First-principles data

Compound; Case; Theory; Remark; Result
a free-standing (10-10) film of 6 cation layers cut from wurtzite (P63mc) AlN; 3×2 cell, bare, doped with 1 Y for Al per 92 Å² cell, dopants in the second cation layer; r2SCAN on r2SCAN+rVV10 geometries; not checked against measurements; "solution energy (taking up rock-salt YN and giving off wurtzite AlN) 1.771 eV per Y; ΔE_vac(doped) − ΔE_vac(undoped) with ΔE_vac taken as dopant-side face minus far face -0.25 eV"
vacuum-separated ZrO2 (-111) slab containing 6 cation layers and constructed from the monoclinic structure (space group P21/c); bare, doped with 2 Y for Zr and 1 O vacancy per 44 Å² cell, dopants in the second cation layer; PBEsol on r2SCAN+rVV10 geometries; "not checked against measurements; includes a move of the O vacancy to the surface"; "E_sol vs. Y2O3 (bixbyite, consumed) and ZrO2 (monoclinic, released) 0.155 eV per Y; ΔE_vac(doped) − ΔE_vac(undoped) with ΔE_vac taken as dopant-side face minus far face -0.38 eV"
a free-standing (101) film of 6 cation layers cut from tetragonal (P42/nmc) Hf0.5Zr0.5O2; indexed on a 3.6 × 3.6 × 5.2 Å cell, Hf and Zr in alternate planes, 1×2 cell, bare, doped with 2 Y for Hf and 1 O vacancy per 90 Å² cell, dopants in the second cation layer at the face with the lower vacuum level before doping; r2SCAN on r2SCAN+rVV10 geometries; not checked against measurements; "E_sol vs. Y2O3 (bixbyite, consumed) and HfO2 (monoclinic, released) -0.729 eV per Y; Δ(ΔE_vac) on doping (higher minus lower vacuum-level face of the undoped film) 0.31 eV"